Calculated properties

compound  symmetry  functional  result
NiTiTe2  Pmna  r2SCAN+rVV10  interband ε2 (0.5 eV) 18; interband ε2 (0.75 eV) 21; interband ε2 (1 eV) 12; interband ε2 (1.25 eV) 14; interband ε2 (1.5 eV) 14; interband ε2 (2 eV) 15
orthorhombic Pa2OsSi2  Immm  r²SCAN  interband ε2 (3 eV) 15; interband ε2 (5 eV) 10
rhombohedral LiMg4PdAu2  R-3m  r²SCAN  interband ε2 (3 eV) 8.1; interband ε2 (5 eV) 4.2
tetragonal Hf4MoZn3  P4/mmm  r²SCAN  interband ε2 (0.5 eV) 64; interband ε2 (0.75 eV) 36; interband ε2 (1 eV) 23; interband ε2 (1.25 eV) 28; interband ε2 (1.5 eV) 22; interband ε2 (2 eV) 21
hexagonal La3Mg3Ir2Au  P-62m  r²SCAN  interband ε2 (0.5 eV) 87; interband ε2 (0.75 eV) 50; interband ε2 (1 eV) 37; interband ε2 (1.25 eV) 30; interband ε2 (1.5 eV) 24; interband ε2 (2 eV) 20
D019 ZrNi3  -  r²SCAN  interband ε2 (0.5 eV) 19; interband ε2 (0.75 eV) 29; interband ε2 (1 eV) 30; interband ε2 (1.25 eV) 37; interband ε2 (1.5 eV) 47; interband ε2 (2 eV) 33
monoclinic Mg6IrZn5  P2/m  r²SCAN  interband ε2 (3 eV) 9.5; interband ε2 (5 eV) 3.4
tetragonal Co2TaAl  P4/mmm  r²SCAN  interband ε2 (3 eV) 19; interband ε2 (5 eV) 13
orthorhombic Ba2SnGe  Amm2  r²SCAN  interband ε2 (3 eV) 14; interband ε2 (5 eV) 5.4
tetragonal Zr2FeIr  P4/mmm  r²SCAN  interband ε2 (0.5 eV) 65; interband ε2 (0.75 eV) 45; interband ε2 (1 eV) 34; interband ε2 (1.25 eV) 27; interband ε2 (1.5 eV) 23; interband ε2 (2 eV) 18
tetragonal Pd4Cu  I4/mmm  r²SCAN  interband ε2 (3 eV) 9.5; interband ε2 (5 eV) 5.4
LaPd2BiSb  P4/nmm  r²SCAN  interband ε2 (0.5 eV) 65; interband ε2 (0.75 eV) 36; interband ε2 (1 eV) 26; interband ε2 (1.25 eV) 20; interband ε2 (1.5 eV) 15; interband ε2 (2 eV) 14